{"compound": "TaMnCoAl", "space_group": "F-43m, cubic", "method": "GGA-PBE", "calculated smallest direct gap [eV]": 0.153}
{"compound": "In2Ga5P7", "space_group": "R3m, rhombohedral", "system": "+1.5% uniaxial strain along [1-100]", "method": "GFN1-xTB (tight binding)", "volume [Å³/atom]": 23}
{"compound": "ordered In0.5Ga0.5N", "space_group": "P3m1, trigonal", "system": "+1% biaxial strain in the (0001) plane", "method": "GGA-PBEsol", "volume [Å³/atom]": 14}
{"compound": "LaScO3", "space_group": "P3m1, trigonal", "system": "at 2 GPa", "method": "GGA-PBEsol", "hole mass (harmonic mean over directions) [m_e]": 2.019}
{"compound": "ordered Hf0.5Zr0.5S2", "space_group": "I41/a, tetragonal", "method": "PBE0@PBE", "calculated band gap [eV]": 2.8}
{"compound": "GeZr4O10", "space_group": "I4/mmm, tetragonal", "system": "at 4 GPa", "method": "GGA-PBEsol", "calculated smallest direct gap [eV]": 0.607}
{"compound": "ordered Sn0.2Si0.8C", "space_group": "P3m1, trigonal", "system": "+2.25% shear strain between [1-100] and [11-20]", "method": "GGA-PBE", "calculated smallest direct gap [eV]": 2.304}
{"compound": "K2PtC2", "space_group": "P-3m1, trigonal", "system": "+1.5% biaxial strain in the (11-20) plane", "method": "PET-OMat-S (machine-learned potential)", "energy relative to the unstrained cell [meV/atom]": 6.388, "mean in-plane stress, positive in tension [GPa]": 2.633}
{"compound": "RuNiAg2", "space_group": "R3m", "method": "PW91", "density of states within about 0.2 eV of the Fermi level [states/eV per atom]": 1.046, "mean Fermi velocity [10⁵ m/s]": 3.237}
{"compound": "Sb3V3N8", "space_group": "Pm, monoclinic", "method": "PET-OMAD-S (machine-learned potential)", "shear modulus (Hill average) [GPa]": 22.14, "Young's modulus (Hill average) [GPa]": 54.48, "Poisson's ratio (Hill average)": 0.231, "longitudinal speed of sound in a polycrystal [km/s]": 3.678, "transverse speed of sound in a polycrystal [km/s]": 2.177, "elastic Debye temperature [K]": 284.9}
{"compound": "InBAl2Sb4", "space_group": "Pm, monoclinic", "method": "PET-OMat-S+D3(BJ) (machine-learned potential)", "formation energy [eV/atom]": 0.2}
{"compound": "TaSiC2", "space_group": "P3m1, trigonal", "system": "on the lattice of VSiC2", "method": "GGA-PBEsol", "density of states within about 0.2 eV of the Fermi level [states/eV per atom]": 0.269}
{"compound": "ordered Hf0.125Zr0.875N", "space_group": "C2/m, monoclinic", "method": "MACE-MPA-0 (machine-learned potential)", "remark": "without LO-TO splitting", "highest zone-center phonon [cm-1]": 486}
{"compound": "ordered MoS0.5Se1.5", "space_group": "P-6m2, hexagonal", "system": "+1.5% biaxial strain in the (0001) plane", "method": "PET-MAD-S 1.6+D3(BJ) (machine-learned potential)", "energy relative to the unstrained cell [meV/atom]": 5.354, "mean in-plane stress, positive in tension [GPa]": 2.804}
{"compound": "demicheleite-(I) (BiSI)", "system": "-1.5% uniaxial strain along [100]", "method": "rev-vdW-DF2", "remark": "doubtful", "hole mass (harmonic mean over directions) [m_e]": 1.093}
{"compound": "AlB2-type TiB2", "space_group": "P6/mmm, hexagonal", "system": "-3% biaxial strain in the (11-20) plane, other dimensions held", "observed": "unstrained TiB2 (P6/mmm): band gap = 0 eV (a metal, no gap)", "method": "revPBE", "calculated band gap [eV]": 0.0}